* monoclinic GaDy₃Ba₆O₁₂ [P2/c], compare: mixture: LDA against the same mixture energy in LDA above the mixture of its competing phases 24 meV per atom
* CsRb2HfF7 [P4/mbm], compare: mixture: LDA against the same mixture energy in LDA above the mixture of its competing phases 25 meV per atom
* tetragonal Ta₅Sr₃O₁₅ [P4/mmm], compare: mixture: LDA against the same mixture energy in LDA above the mixture of its competing phases 6 meV per atom
* rhombohedral Zr₃HfRb₂O₉ [R3m], compare: mixture: LDA against the same mixture energy in LDA above the mixture of its competing phases 52 meV per atom
* cubic MgO₂, compare: mixture: LDA against the same mixture energy in LDA above the mixture of its competing phases 94 meV per atom
* monoclinic Nb₂MgN₄ [Cc], compare: mixture: LDA against the same mixture energy in LDA above the mixture of its competing phases 18 meV per atom
* Bi4O5Se [P2/c], compare: mixture: LDA against the same mixture energy in LDA above the mixture of its competing phases 30 meV per atom
* LuAlO3 [R-3], compare: mixture: LDA against the same mixture energy in LDA above the mixture of its competing phases 30 meV per atom
* tetragonal CaS·2H₂O [P4mm], compare: mixture: LDA against the same mixture energy in LDA above the mixture of its competing phases 62 meV per atom
* trigonal Cs₂CeP₂O₈ [P3̄m1], compare: mixture: LDA against the same mixture energy in LDA above the mixture of its competing phases -19 meV per atom
* hexagonal AlPt₃Sc₃Si₂ [P6̄2m], compare: mixture: LDA against the same mixture energy in LDA above the mixture of its competing phases 8 meV per atom
* Ca2SbF4 [P-3m1], compare: mixture: LDA against the same mixture energy in LDA above the mixture of its competing phases 57 meV per atom
* tetragonal Ni₅NbTe₂ [I4/mmm], compare: mixture: LDA against the same mixture energy in LDA above the mixture of its competing phases -13 meV per atom
* hexagonal NiKBr₃ [P6₃/mmc], compare: mixture: LDA against the same mixture energy in LDA above the mixture of its competing phases 23 meV per atom
* tetragonal IrLaAs [I4₁md], compare: mixture: LDA against the same mixture energy in LDA above the mixture of its competing phases 10 meV per atom
* PdP3 [Im-3], compare: mixture: LDA against the same mixture energy in LDA above the mixture of its competing phases 17 meV per atom